Computed values

Mg5MnS6 [C2/m], neutral Mg vacancy (site 2 of 3), 36-atom cell by DFT-LDA → calculated largest E_g near the Fermi energy 0.656 eV, calculated gap between the highest occupied and lowest unoccupied levels 0.040 eV
InSbSSe2, neutral In vacancy defect in a sheet, 35-atom host supercell by r2SCAN+D3(BJ) (remark: doubtful: the cells may differ in a second way, such as a distortion that only some of them made, so their differences needn't come from the stated change) → calculated largest E_g near the Fermi energy 0.890 eV
monoclinic Y4SiSeS2 [P2/m], Zr atom occupying an Y lattice site (next to 3 S, 1 Se and 2 Si), sublattice concentration 1/16 by r2SCAN+SOC → density of states N(E) averaged over approximately E_F ± 0.4 eV 0.334 states/eV per atom
KCuTe (potassium copper telluride), (11-20)-oriented film, roughly 11 angstroms thick, using the ordered phase's crystallographic axes, outermost potassium atoms replaced by rubidium by DFT-LDA → calculated band gap E_g 1.49 eV
trigonal Hf-Ni-Cu-In compound HfNiCuIn [P-3m1], neutral Hf on the Cu site, 32-atom host supercell by r2SCAN+rVV10 → density of states N(E) averaged over approximately E_F ± 0.4 eV 0.507 states/eV per atom
monoclinic ZrTiVSe6 (zirconium titanium vanadium selenide) [Cm] by HSE06+D3(BJ) → mean atomic volume 21.7 Å3/atom
TiAl2Cu2 [R-3m] by LDA (VWN) → density of states N(E) averaged over approximately E_F ± 0.4 eV 0.674 states/eV per atom
orthorhombic TiV2C (titanium vanadium carbide) [Cmcm], (010) slab, 8.6 Å thick by rMS-RPBEl → density of states N(E) averaged over approximately E_F ± 0.2 eV 0.819 states/eV per atom